DFT results

According to r2SCAN, tantalum nickel boride (Ta3Ni20B6) (space group No. 225) has a crystallographic density D_x of 10.24 g cm⁻³, a decomposition energy (negative if stable) of -22 meV atom⁻¹, an atomisation energy per atom of 5.69 eV atom⁻¹ and a N(E_F) of 0.63 per eV per atom.

According to r²SCAN+U, FeIBr (space group Cm) has a crystallographic density D_x of 4.73 g cm⁻³ and a decomposition energy (negative if stable) of 23 meV atom⁻¹.

At the r2SCAN level, AgTeO3 (space group No. 11) shows a crystallographic density D_x of 6.81 g cm⁻³, a decomposition energy (negative if stable) of -7 meV atom⁻¹ and an atomisation energy per atom of 3.53 eV atom⁻¹.

According to r2SCAN, Sb2Se2S (space group No. 11) has a crystallographic density D_x of 5.06 g cm⁻³, a decomposition energy (negative if stable) of 7 meV atom⁻¹ and an atomisation energy per atom of 2.91 eV atom⁻¹.

At the r²SCAN+U level, actinium manganese iron oxide (Ac2MnFeO6) (space group No. 12) shows a crystallographic density D_x of 8.61 g cm⁻³.

At the r²SCAN+rVV10 level, tantalum molybdenum nickel selenide (Ta4Mo4NiSe) (space group No. 129) shows a crystallographic density D_x of 12.57 g cm⁻³, an atomisation energy per atom of 6.78 eV atom⁻¹ and a N(E_F) of 0.38 per eV per atom.

At the r2SCAN level, HfCoH3 (space group Cmcm) shows a crystallographic density D_x of 10.36 g cm⁻³, a decomposition energy (negative if stable) of -79 meV atom⁻¹, an atomisation energy per atom of 4.02 eV atom⁻¹ and a N(E_F) of 0.29 per eV per atom.

At the r²SCAN+U level, cesium cobalt oxide (Cs4Co3O8) (space group No. 81) shows a crystallographic density D_x of 4.69 g cm⁻³, a decomposition energy (negative if stable) of 164 meV atom⁻¹ and a N(E_F) of 0.36 per eV per atom.

According to PBE, the Cs-Na-Au compound Cs2NaAu (space group No. 166) has a crystallographic density D_x of 3.24 g cm⁻³, a decomposition energy (negative if stable) of 63 meV atom⁻¹, an atomisation energy per atom of 1.51 eV atom⁻¹ and a N(E_F) of 0.50 per eV per atom.

At the PBE level, zirconium chromium silicide (ZrCrSi) (space group No. 129) shows a crystallographic density D_x of 5.91 g cm⁻³, an atomisation energy per atom of 5.56 eV atom⁻¹ and a N(E_F) of 0.84 per eV per atom.

At the PBE level, potassium manganese oxide (KMn3O6) (space group No. 63) shows a crystallographic density D_x of 3.42 g cm⁻³ and an atomisation energy per atom of 4.88 eV atom⁻¹.

At the r²SCAN+rVV10 level, Mg5O3(TeO3)2 (space group No. 155) shows a crystallographic density D_x of 4.13 g cm⁻³, a decomposition energy (negative if stable) of 97 meV atom⁻¹ and an atomisation energy per atom of 4.76 eV atom⁻¹.

At the r2SCAN level, iron gallium sulfide (FeGaS3) (space group No. 186) shows a crystallographic density D_x of 3.40 g cm⁻³ and an atomisation energy per atom of 3.89 eV atom⁻¹.

According to r²SCAN+U, potassium vanadium fluoride (K2VF4) (space group No. 139) has a crystallographic density D_x of 3.06 g cm⁻³ and a decomposition energy (negative if stable) of -2 meV atom⁻¹.

According to r²SCAN+rVV10, zinc manganese selenide (ZnMnSe2) (space group No. 33) has a crystallographic density D_x of 4.91 g cm⁻³, a decomposition energy (negative if stable) of 22 meV atom⁻¹ and an atomisation energy per atom of 3.49 eV atom⁻¹. Measurements on Zn0.5Mn0.5Se (alloy, wurtzite, P63mc) find a density of 4.7869 g/cm³ (X-ray density, X-ray diffraction).

According to r2SCAN, SrLaRu4As4 (space group Cmmm) has a crystallographic density D_x of 7.95 g cm⁻³, a decomposition energy (negative if stable) of 12 meV atom⁻¹, an atomisation energy per atom of 5.05 eV atom⁻¹ and a N(E_F) of 0.44 per eV per atom.